low-density non-crystalline InGaZnO4 (mass density 4.75 g/cm³), Zn atom (bonded to 4 O; 3.02 Å from the defect) at an O vacancy holding two H (charge 0; as two H on metals; the missing O was bonded to 2 In and 1 Ga; nearest metals Ga at 1.7 Å, In at 2.0 Å, In at 2.4 Å, Ga at 3.3 Å and Zn at 3.8 Å) / r²SCAN (remark: such values missed their lab check; a learned potential made the glass) / zinc-67 quadrupolar coupling C_Q: 30.9 MHz / electric-field-gradient (EFG) asymmetry η: 0.30
amorphous In-Ga-Zn-O (In:Ga:Zn = 1:3:6), Zn atom (neighbours O at 1.88, 1.88, 2.11 and 2.25 Å; nearest metal Ga at 2.99 Å; 2.56 Å from the defect) at an O vacancy (charge +2; the missing O was bonded to 1 Ga and 2 Zn; nearest metals Ga at 1.8 Å, Zn at 2.6 Å, Zn at 3.0 Å, Zn at 3.3 Å and Zn at 3.5 Å) / r²SCAN (remark: such values missed their lab check; a learned potential made the glass; includes a lasting rearrangement of the glass) / zinc-67 quadrupolar coupling C_Q: -32.4 MHz / electric-field-gradient (EFG) asymmetry η: 0.86
Ga-Zn-O in the amorphous phase (Ga:Zn at. ratio 2:1), Zn atom (bonded to 4 O at 2.01 to 2.04 Å), defect-free, quenched sample 2 / LAK on r2SCAN geometries (remark: such values missed their lab check; a learned potential made the glass) / zinc-67 quadrupolar coupling C_Q: 26.8 MHz
amorphous In-Ga-Zn-O (In:Ga:Zn = 5:1:6), Zn atom (bonded to 4 O at 1.95 to 2.04 Å) (the lower in coupling of 2 such), defect-free, quenched sample 4 / LAK on r2SCAN geometries (remark: such values missed their lab check; a learned potential made the glass) / zinc-67 quadrupolar coupling C_Q: 10.5 MHz
amorphous In-Ga-Zn oxide (In:Ga:Zn = 1:1:4), Zn atom (bonded to 4 O; 3.45 Å from the defect) at an O vacancy (charge 0; the missing O was bonded to 2 In and 2 Zn; nearest metals In at 1.8 Å, In at 2.2 Å, Zn at 2.4 Å, Zn at 3.0 Å and Zn at 3.4 Å) / LAK on r2SCAN geometries (remark: such values missed their lab check; a learned potential made the glass; it may ionize in a larger cell) / zinc-67 quadrupolar coupling C_Q: 9.8 MHz
amorphous In-Zn oxide (In:Zn = 1:5), Zn atom (bonded to 3 O; to 4 O without the defect; 2.76 Å from the defect) at an O vacancy holding one H (charge +1; as H on metal; the missing O was bonded to 1 In and 3 Zn; nearest metals Zn at 1.9 Å, Zn at 2.0 Å, In at 2.4 Å, Zn at 2.8 Å and Zn at 3.1 Å) / LAK on r2SCAN geometries (remark: such values missed their lab check; a learned potential made the glass) / zinc-67 quadrupolar coupling C_Q: 48.5 MHz
amorphous In-Zn oxide (In:Zn = 1:3), Zn atom (bonded to 4 O; 3.23 Å from the defect) at interstitial H (charge -1; as H on metal; nearest metals Zn at 1.7 Å, Zn at 1.7 Å, Zn at 2.6 Å, In at 3.0 Å and Zn at 3.1 Å) / LAK on r2SCAN geometries (remark: such values missed their lab check; a learned potential made the glass; usually not the lowest form at this charge; includes a lasting rearrangement of the glass) / zinc-67 quadrupolar coupling C_Q: 21.4 MHz
amorphous Ga-Zn oxide (Ga:Zn = 1:2), Zn atom (bonded to 4 O; 3.84 Å from the defect) at an O vacancy (charge +2; the missing O was bonded to 1 Ga and 2 Zn; nearest metals Zn at 2.5 Å, Zn at 2.5 Å, Ga at 2.9 Å, Ga at 3.1 Å and Ga at 3.4 Å) / HSE06 on r2SCAN geometries (remark: such values missed their lab check; a learned potential made the glass; includes a lasting rearrangement of the glass) / zinc-67 quadrupolar coupling C_Q: -26.8 MHz
amorphous In-Ga-Zn-O (In:Ga:Zn = 1:1:2), Zn atom (bonded to 4 O; 3.23 Å from the defect) at an O vacancy (charge 0; the missing O was bonded to 1 In, 1 Ga and 1 Zn; nearest metals Ga at 1.4 Å, In at 1.8 Å, Zn at 2.4 Å, Zn at 3.2 Å and Zn at 3.3 Å) / r²SCAN (remark: such values missed their lab check; a learned potential made the glass; the sign means little, as η is near 1) / zinc-67 quadrupolar coupling C_Q: 30.5 MHz / electric-field-gradient (EFG) asymmetry η: 0.97
amorphous In-Ga-Zn-O (In:Ga:Zn = 3:1:1), Zn atom (bonded to 3 O; to 4 O without the defect; 2.00 Å from the defect) at an O vacancy (charge 0; the missing O was bonded to 1 In and 3 Zn; nearest metals In at 1.2 Å, Zn at 2.0 Å, Zn at 2.4 Å, Zn at 2.8 Å and Zn at 3.3 Å) / r²SCAN (remark: such values missed their lab check; a learned potential made the glass) / zinc-67 quadrupolar coupling C_Q: 20.6 MHz / electric-field-gradient (EFG) asymmetry η: 0.42